Computed values

Ta2PdS6 [C2/m], two-dimensional crystal, layer count 2 by rev-vdW-DF2 -> energy of cleavage 0.38 J/m2